First-principles data

Compound & System & Theory & Remark & Highest stable charge [e] \\
\hline
orthorhombic germanium monoselenide & Nb$_{\mathrm{Ge}}$ defect & HSE06 & a charge may not be stable & 2 \\